Computed values

PBE gives HgSiN2 [P3m1] (at 2.5 GPa) a mean atomic volume of 12 Å3/atom.

PBE gives TiTaC2 [R3m] a mean atomic volume of 14 Å3/atom.